First-principles data

Crystal  Space group  Case  Theory  Result
cubic Mn  I-43m, #217  Ag_Mn center (site 4 of 4), 1/29 substitution  MACE-MPA-0 (machine-learned potential)  ΔE_sub 2.22 eV
orthorhombic YTaO4(100) surface  Pmn2_1, #31  film thickness 3.5 Å  HSE06  average nearest-neighbour interatomic distance 1.915 Å; vertical distance between the film's topmost and bottommost nuclei 2.941 Å; smallest interatomic separation 1.815 Å